First-principles data

ωB97M-V//ωB97X-D3(BJ) gives the gas-phase dissociative ionization e⁻ + Al(vinyl) → Al⁺ + C2H3 + 2 e⁻ (remark: not checked against measurements) a thermodynamic energy threshold E_thr at 0 K of 9.15 eV. ωB97M-V//ωB97X-D3(BJ) gives the dissociation of an isolated CFBrI molecule into CFI and Br⁻ upon capture of a free electron (remark: not checked against measurements) a thermodynamic energy threshold E_thr at 0 K of -1.26 eV. r²SCAN-D4//ωB97X-D3(BJ) gives the gas-phase dissociative electron attachment e⁻ + n-C3F7I → CF3CFCF2I + F⁻ (parent molecule: heptafluoro-1-iodopropane) (remark: not checked against measurements) a thermodynamic energy threshold E_thr at 0 K of 1.42 eV. ωB97M-V//ωB97X-D3(BJ) predicts that electron-impact cracking of InH₂I gas to InHI⁺ + H + 2e⁻ (remark: not checked against measurements) has a thermodynamic energy threshold E_thr at 0 K of 9.96 eV.